rVV10 gives a neutral O vacancy (site 4 of 4) in α-NbO2 (I41/a) (48-atom cell, Nb-rich) (remark: doubtful: it includes the strain energy of another functional's geometry) a formation energy of 1.8 eV. r²SCAN+rVV10 gives the (110) surface of Fe<sub>5</sub>O<sub>8</sub> (C2/m, No. 12) (4.8-Å-thick slab) an ionization energy of 5.7 eV. GGA-PBEsol predicts that a neutral vacant C site (next to 6 Ti) in Ti<sub>3</sub>CrC<sub>4</sub> (R-3m, No. 166) (32 atoms per supercell, pure elements as reference) has a formation energy of 0.9 eV. GGA-PBEsol gives CaIn2 (P63/mmc) a calculated band gap of 0.0 eV. r²SCAN predicts that Ag substituting for Au (next to 2 Au, 3 In and 4 Sb) in Au4In3Sb (Pmm2) (1 in 16) has a density of states within about 0.4 eV of the Fermi level of 0.322 states/eV per atom. MACE-MPA-0 (machine-learned potential) gives the (010) surface of PdAu2Sn4 (C2/m) (10.4 Å film) a surface energy of 0.6 J/m2. r²SCAN gives a neutral vacant Ni site in hexagonal nickel nitride (N-rich environment, 24 atoms per supercell) a formation energy of 0.8 eV. PET-OMat-S (machine-learned potential) gives Hf<sub>2</sub>TiN<sub>2</sub> (C2/m, No. 12) (remark: without LO-TO splitting) a highest zone-center phonon frequency of 582 cm-1. r²SCAN gives Ga<sub>8</sub>AsP<sub>3</sub>Sb<sub>4</sub> (C2/m, No. 12) a density of states within about 0.4 eV of the Fermi level of 0.387 states/eV per atom and an energy of mixing from Ga2PSb and Ga2AsSb in the C2/m structure of 3.357 meV/atom. r²SCAN predicts that Cl substituting for S (next to 3 Ba, 1 Ca and 2 Sr) in Ba2SrCaS4 (P2/m) (1 in 16) has a lattice constant a of 7.513 Å, a lattice constant b of 4.327 Å, a lattice constant c of 7.559 Å, a mean distance from the doped site to its 6 nearest neighbours of 3.172 Å and a change in volume per atom of -0.430 %. N12-SX gives the (100) surface of CdNiF<sub>4</sub> (Cmmm, No. 65) (10.4-Å-thick slab) an electron affinity of 4.9 eV. AM05 predicts that an Al-on-Sn substitution (site 2 of 2) in SnSi<sub>3</sub> (P3m1, No. 156) (1 of 8 replaced) (remark: doubtful: it includes the strain energy of another functional's geometry) has a substitution energy of 0.0 eV. MACE-MPA-0 (machine-learned potential) predicts that V2Ru (P-3m1) (remark: without LO-TO splitting) has a highest zone-center phonon frequency of 260 cm-1. HSE predicts that the (101) surface of Sc<sub>3</sub>Cu<sub>2</sub> (P4/mmm, No. 123) (12.6-Å-thick slab) has a density of states within about 0.2 eV of the Fermi level of 0.616 states/eV per atom. r²SCAN predicts that a Pt-on-Pd substitution in VPd<sub>2</sub>Ag (P4/mmm, No. 123) (1 of 16 replaced) has a lattice constant a of 2.772 Å, a lattice constant c of 7.807 Å, a mean distance from the doped site to its 12 nearest neighbours of 2.772 Å and a change in volume per atom of 0.104 %. GGA-PBEsol predicts that the (110) surface of IrRhZnSi (F-43m, No. 216) (6.3-Å-thick slab) (remark: doubtful) has a density of states within about 0.2 eV of the Fermi level of 0.479 states/eV per atom. GGA-PBEsol gives the (110) surface of Ta<sub>3</sub>Nb<sub>5</sub> (P4/mmm, No. 123) (6.9-Å-thick slab) a surface energy of 2.4 J/m2. MACE-MPA-0 (machine-learned potential) gives an O-on-S substitution (site 3 of 3) in CZTS (Cu<sub>2</sub>ZnSnS<sub>4</sub>) (Pmn2<sub>1</sub>, No. 31) (1 of 16 replaced) a substitution energy of -0.8 eV. r²SCAN predicts that a Cu-on-Sn substitution (site 1 of 2) in PbSn<sub>3</sub>Te<sub>4</sub> (Cmmm, No. 65) (1 of 12 replaced) has a substitution energy of 0.7 eV. GGA-PBEsol gives the (100) surface of Sc<sub>5</sub>Bi (Cmmm, No. 65) (6.7-Å-thick slab) a surface energy of 1.1 J/m2. HSE gives Zr<sub>2</sub>CoNi (P2<sub>1</sub>/m, No. 11) (remark: doubtful: it includes the strain energy of another functional's geometry) a formation energy of -0.2 eV/atom. r²SCAN+D3(BJ)+SOC predicts that Ta<sub>2</sub>NbVS<sub>10</sub> (Pm, No. 6) has a formation energy of -0.8 eV/atom. optB86b-vdW predicts that a Pb-on-Sb substitution in Yb<sub>4</sub>Rh<sub>7</sub>Sb<sub>6</sub> (Im-3m, No. 229) (1 of 24 replaced) (remark: doubtful: it includes the strain energy of another functional's geometry) has a substitution energy of 1.0 eV. r²SCAN+SOC gives a Si-on-Ge substitution in Sc<sub>4</sub>Ir<sub>7</sub>Ge<sub>6</sub> (Im-3m, No. 229) (1 of 12 replaced) a density of states within about 0.4 eV of the Fermi level of 0.387 states/eV per atom. GGA-PBEsol predicts that a (110)-oriented film of Hf<sub>2</sub>RhZn (around 9 angstroms thick, outermost rhodium swapped out for gold) has a work function of 4.5 eV. MACE-MPA-0 (machine-learned potential) predicts that HfNbTi2C4 (P-1) has a volume of 11 Å³/atom. GGA-PBEsol gives the (100) surface of AuAg8 (I4/mmm) (8.6 Å film) a work function of 4.3 eV. GGA-PBEsol gives the (10-10) surface of Hf2AsP (R-3m) (6.4 Å film) a density of states within about 0.2 eV of the Fermi level of 0.516 states/eV per atom. PET-OMat-S (machine-learned potential) gives HfZrCoNi (Amm2) a shear modulus (Hill average) of 35.88 GPa, a Young's modulus (Hill average) of 99.54 GPa, a Poisson's ratio (Hill average) of 0.387, a longitudinal speed of sound in a polycrystal of 4.434 km/s, a transverse speed of sound in a polycrystal of 1.902 km/s and an elastic Debye temperature of 252.8 K. r²SCAN gives the (001) surface of Hf<sub>2</sub>Ta<sub>3</sub> (C2/m, No. 12) (11.6-Å-thick slab) a density of states within about 0.2 eV of the Fermi level of 1.145 states/eV per atom. HSE predicts that a Ta-on-Hf substitution (site 1 of 2) in Hf<sub>3</sub>ZrC<sub>4</sub> (P4/mmm, No. 123) (1 of 12 replaced) has a density of states within about 0.4 eV of the Fermi level of 0.109 states/eV per atom. HSE06+D3(BJ) gives 1T-palladium diselenide (P-3m1, No. 164) a density of states within about 0.4 eV of the Fermi level of 0.291 states/eV per atom.